Computed values

[rev-vdW-DF2] Cs4TeHI [I4mm, no. 107]: direction-averaged hole mass mh (harmonic mean) = 1.107 m_0, Voigt–Reuss–Hill shear modulus = 5.17 GPa, modulus of elasticity (Hill average) = 13.53 GPa, elastic constant C11 = 19.56 GPa, elastic constant C12 = 5.13 GPa, elastic constant C13 = 9.21 GPa